With HSE06, we obtain for monoclinic FeNiS4 (P2_1/c) a net spin moment of 0.00 Bohr magnetons per atom.
Calculations on tetragonal K2WCl6 (potassium hexachlorotungstate(IV)) (I4/mmm) with r2SCAN+rVV10 yield a cell volume per atom of 25.8 Å³ per atom.